Q: What does MACE-MPA-0 (machine-learned potential) give for xenotime-type ScAsO4?
A: The shear modulus (Hill average) is 64.28 GPa, the Young's modulus (Hill average) is 167.3 GPa, the elastic constant C11 is 221.4 GPa, the elastic constant C12 is 55.68 GPa, the elastic constant C13 is 107.3 GPa and the elastic constant C33 is 328.4 GPa.

Q: What does PET-MAD-S 1.6 (machine-learned potential) give for CuInAl in Fmmm, orthorhombic?
A: The shear modulus (Hill average) is 23.88 GPa and the Young's modulus (Hill average) is 65.76 GPa.

Q: What does PBEsol give for Cu2CdTiS4 in I-42m, tetragonal?
A: The shear modulus (Hill average) is 18.43 GPa, the Young's modulus (Hill average) is 51.48 GPa, the elastic constant C11 is 100.4 GPa, the elastic constant C12 is 76.64 GPa and the elastic constant C13 is 73.05 GPa.

Q: What does PBEsol give for NaCl-type KH?
A: The shear modulus (Hill average) is 11.12 GPa, the Young's modulus (Hill average) is 26.68 GPa, the elastic constant C11 is 32.09 GPa, the elastic constant C12 is 6.13 GPa, the elastic constant C44 is 10.03 GPa and the Poisson's ratio (Hill average) is 0.199.

Task: estimate the MACE-MPA-0 (machine-learned potential) result for TiMnGa2 in Pmmm, orthorhombic.
Answer: shear modulus (Hill average) 57.45 GPa, Young's modulus (Hill average) 147.5 GPa, Poisson's ratio (Hill average) 0.283, longitudinal speed of sound in a polycrystal 5.283 km/s, transverse speed of sound in a polycrystal 2.904 km/s and elastic Debye temperature 392.9 K

Task: estimate the PBE result for Au3Y3Se5S in R3, rhombohedral (remark: doubtful).
Answer: shear modulus (Hill average) 10.88 GPa, Young's modulus (Hill average) 29.65 GPa, Poisson's ratio (Hill average) 0.362, longitudinal speed of sound in a polycrystal 2.780 km/s, transverse speed of sound in a polycrystal 1.292 km/s and elastic Debye temperature 143.9 K

Q: What does MACE-MPA-0 (machine-learned potential) give for BeZn5O6 in P31m?
A: The shear modulus (Hill average) is 49.77 GPa, the Young's modulus (Hill average) is 133.0 GPa, the highest zone-centre vibration of the computed cell is 672.7 cm⁻¹, the energy of mixing from BeO and ZnO in the P63mc structure is 28.94 meV/atom, the Poisson's ratio (Hill average) is 0.336 and the longitudinal speed of sound in a polycrystal is 6.187 km/s.

Q: What does MACE-MPA-0 (machine-learned potential) give for Ga4AlAs5 in Cm, monoclinic?
A: The shear modulus (Hill average) is 33.77 GPa and the Young's modulus (Hill average) is 87.01 GPa.

Q: What does PET-OMAD-S (machine-learned potential) give for In4P2AsSb in Cm?
A: The shear modulus (Hill average) is 24.83 GPa, the Young's modulus (Hill average) is 64.64 GPa, the Poisson's ratio (Hill average) is 0.302, the Vickers hardness (empirical estimate) is 3.749 GPa, the longitudinal speed of sound in a polycrystal is 4.067 km/s and the transverse speed of sound in a polycrystal is 2.167 km/s.

Task: estimate the MACE-MPA-0 (machine-learned potential) result for LiCuAg6O4 in I222.
Answer: shear modulus (Hill average) 19.33 GPa, Young's modulus (Hill average) 53.48 GPa, highest zone-centre vibration of the computed cell 460.6 cm⁻¹, Poisson's ratio (Hill average) 0.384, longitudinal speed of sound in a polycrystal 3.734 km/s and transverse speed of sound in a polycrystal 1.623 km/s

Q: What does PBEsol give for Ge4TeSe3 in R3m?
A: The shear modulus (Hill average) is 30.82 GPa, the Young's modulus (Hill average) is 75.69 GPa, the elastic constant C11 is 107.1 GPa, the elastic constant C12 is 25.56 GPa, the elastic constant C13 is 29.57 GPa and the elastic constant C33 is 53.87 GPa.

Q: What does PBEsol give for Ag2InGaTe4 in I-4?
A: The shear modulus (Hill average) is 16.17 GPa, the Young's modulus (Hill average) is 43.50 GPa, the energy of mixing from AgInTe2 and AgGaTe2 in the I-42d structure is 1.601 meV/atom, the Poisson's ratio (Hill average) is 0.345, the longitudinal speed of sound in a polycrystal is 3.368 km/s and the transverse speed of sound in a polycrystal is 1.639 km/s.